First-principles data

Calculations on Li2AlCl5 in P2_1 with r²SCAN+rVV10 yield a net magnetization of 0.0 Bohr magnetons per atom.
Calculations on LiTaN2 in R-3m with r2SCAN yield a net magnetization of 0.0 Bohr magnetons per atom.
Calculations on potassium trichlorostannate (KSnCl3) in R3c with r2SCAN yield a net magnetization of 0.0 Bohr magnetons per atom.
With r2SCAN, we obtain for CaPb2O3 in Immm a net magnetization of 0.0 Bohr magnetons per atom.
Calculations on K2AuTl in Cmcm with r2SCAN yield a net magnetization of 0.0 Bohr magnetons per atom.
With r2SCAN, we obtain for Th3PtCd5 in P-6 a net magnetization of 0.0 Bohr magnetons per atom.
With r²SCAN+rVV10, we obtain for KBr2Cl in P2/m a net magnetization of 0.0 Bohr magnetons per atom.
Calculations on calcium thiocyanate (Ca(SCN)2) in C2/m with r2SCAN yield a net magnetization of 0.0 Bohr magnetons per atom.
Calculations on Th3Pt4Sb4 in I-42m with r²SCAN+rVV10 yield a net magnetization of 0.0 Bohr magnetons per atom.
With r2SCAN, we obtain for In2GaAlP4 in Pc a net magnetization of 0.0 Bohr magnetons per atom.
Calculations on sodium tin bromide (NaSnBr3) in R3c with r²SCAN+rVV10 yield a net magnetization of 0.0 Bohr magnetons per atom.
With PBE, we obtain for Ra3Pd2PtCd3 in P-62m a net magnetization of 0.0 Bohr magnetons per atom.
With r²SCAN+rVV10, we obtain for Rb2AgSbCl6 in I4/m a net magnetization of 0.0 Bohr magnetons per atom.
With r²SCAN+rVV10, we obtain for NaAg3Sc4S8 in P-3m1 a net magnetization of 0.0 Bohr magnetons per atom.
Calculations on MgGeAs2 in I-42d with r2SCAN yield a net magnetization of 0.0 Bohr magnetons per atom.
With r²SCAN+rVV10, we obtain for RbFeSe2 in P4_2/mmc a net magnetization of 0.0 Bohr magnetons per atom.
Calculations on praseodymium scandate (PrScO3) in Pnma with r2SCAN (remark: 4f moments left out) yield a net magnetization of 0.0 Bohr magnetons per atom.
Calculations on Lu2CoGa8 in P4/mmm with r2SCAN yield a net magnetization of 0.0 Bohr magnetons per atom.
Calculations on Cs2ZnSiO4 in I-4 with LDA yield a net magnetization of 0.0 Bohr magnetons per atom.
Calculations on HfNb2 in I4/mmm with r2SCAN yield a net magnetization of 0.0 Bohr magnetons per atom.
With r2SCAN, we obtain for BaGaSbO in R3m a net magnetization of 0.0 Bohr magnetons per atom.
With r²SCAN+rVV10, we obtain for Cs3Au3Se4 in C2/m a net magnetization of 0.0 Bohr magnetons per atom.
Calculations on IrAsSe in P2_13 with r²SCAN+rVV10 yield a net magnetization of 0.0 Bohr magnetons per atom.
With HSE06, we obtain for chalcopyrite-type zinc tin antimonide a net magnetization of 0.0 Bohr magnetons per atom.